Experimentally, Cr23C6 (Fm-3m) has a formation enthalpy of -328.4 kJ/mol, or -0.1174 eV/atom (cubic, 298 K). Calculations on Cr$_{23}$C$_{6}$ (space group Fm-3m) with rVV10 yield a formation energy of -0.03 eV per atom.
As measured, HfN (Fm-3m) has a formation enthalpy of -88.24 kcal/mol, or -1.913 eV/atom (cubic). Calculations on B1 HfN with DFT-PBE yield a formation energy of -1.68 eV per atom.
With rVV10, we obtain for LuNi$_{2}$B$_{2}$C (space group I4/mmm) a formation energy of -0.46 eV per atom.
In experiments on TeCl4 (C2/c), the formation enthalpy is -324 kJ/mol (monoclinic). With r2SCANh, we obtain for TeCl$_{4}$ (space group C2/c) a formation energy of -0.71 eV per atom.
With DFT-PBEsol, we obtain for BaLa$_{2}$In$_{2}$S$_{7}$ (space group Pbam) a formation energy of -1.59 eV per atom.
Calculations on pyrite-type ZnS$_{2}$ with optB88-vdW yield a formation energy of -0.47 eV per atom.
In the lab, Na2Te (Fm-3m) shows a formation enthalpy of -84 kcal/mol (298 K). Calculations on antifluorite Na$_{2}$Te with r2SCAN+D3 yield a formation energy of -1.13 eV per atom.
Experiment gives Cu3SbSe3 (Pnma) a formation enthalpy of -164 kJ/mol (298 K, EMF). With DFT-r2SCAN, we obtain for bytízite (Cu$_{3}$SbSe$_{3}$) a formation energy of -0.18 eV per atom.